First-principles data

crystal	symmetry	system	method	remark	result
substitutional F on the O site in amorphous In-Ga-O (In:Ga = 2:1)	-	site: O, original coordination: 2 Ga (1.87, 1.92 Å) + 1 In (2.24 Å), Fermi level: CBM, reference states: ½F2 and ½O2	HISS	a learned potential made the glass; not checked against measurements; one site in one model; may include the glass's own relaxation; includes a lasting rearrangement of the glass	E_f (q = -1) -0.30 eV
WC(10-13) twin GB (WC prototype)	-	-	RPBE	not checked against measurements	W_sep (work of separation) 5.67 J/m2
the reaction MoH* → Mo* + H* on Si-terminated tetragonal MoSi2(112)	-	-	rev-vdW-DF2	this method missed its lab check; the barrier may be too low, as DFT didn't follow the whole path	E_a from the adsorbed reactant 0.69 eV
gas-phase reaction SnH3Me → SnH3 + Me	-	-	ωB97M(2)//PBE0-D3(BJ)	-	bond dissociation enthalpy at 298 K 293.4 kJ mol⁻¹
amorphous TiO2 with 4.1 OH/nm²	-	reaction O-H* + Mo(PhEt)2 → O-Mo(PhEt)(PhEt·H)* (Mo(PhEt)2 = bis(ethylbenzene)molybdenum), surface cell area 1.46 nm²	HSE06-D3(BJ)//r²SCAN+rVV10	not checked against measurements; a structure isn't fully relaxed; one patch of a glass that a learned potential made	reaction energy from the separated reactants to the adsorbed products -1.45 eV
bare W(110)	-	C atom (in C6H5S; bonded to 2 C and S, and to W of the surface) of reacted PhSH (split into C6H5S (on W) and H (on W)), coverage 0.88 per nm²	PBEsol ΔSCF on r²SCAN+rVV10 geometries	its lab check passed, but had no case like this; other products may be lower	BE(C 1s) relative to the Fermi edge with single-line experimental calibration 284.53 eV
(110) face of bare molybdenum	-	ordered monolayer of the carboxylic acid C13H23F3O2 (R-COOH → RCOO* + ½ H2, R = 12,12,12-trifluorododecyl), molecules packed at 3.58 per nm², 1 to a cell	rev-vdW-DF2	not checked against measurements; a carboxylate has bent over, and binds through its carbon too	reaction energy per molecule relative to the uncoated surface and gas-phase molecules (negative = favorable) -3.40 eV; monolayer formation energy per unit area from the uncoated surface and the gas (negative if favourable) -12.2 eV/nm²
InGaZnO4	P2/m	Pt on Ga's site, Ga and Zn ordered in rows, charge +2, spin 1/2, about C1 symmetry, nucleus: Pt with 5 O at 1.85 to 2.03 Å, part of the defect and with the most spin	PBEsol on HSE06 geometries	transition-metal guests' couplings missed their lab check; the orbital term is left out, and may be large	b(¹⁹⁵Pt) (A_∥ = a_iso + 2b) -219 MHz
an interstitial O2 molecule in amorphous In-Ga-Zn oxide (In:Ga:Zn = 1:3:2)	-	at a site beside a void where it rests at charge 0 as a triplet O2 molecule, with O bonded to In at 2.39 Å, and O bonded to Zn at 2.41 Å	HISS	a learned potential made the glass; not checked against measurements, and a related check on crystals missed; one site in one model	correlation energy U 0.61 eV
heavily gallium-doped 3C-SiC (F-43m, doping concentration 1.8×10²¹ cm⁻³, 3.7% C-site substitution)	-	regularly spaced neutral dopants, constrained to the pristine r2SCAN cell, no SO coupling	TASK on r²SCAN geometries	not checked against measurements	calculated forbidden energy gap of the dopant-free host 1.990 eV
amorphous indium zinc oxide (In:Zn = 1:1 in atomic ratio) with interstitial fluorine	-	site of a twofold-coordinated fluoride anion at charge -1, F–In distances of 2.14 and 2.29 Å, Fermi energy at the conduction band edge, with respect to ½F2	r2SCAN	a learned potential made the glass; not checked against measurements; one site in one model	E_f (q = -1) -3.09 eV
tetragonal lead(II) titanate	-	Cr interstitial	r²SCAN with HSE06 band edges	a lower state may be missing; a further charge may be stable; a charge may not be stable	highest thermodynamically stable charge state 5 e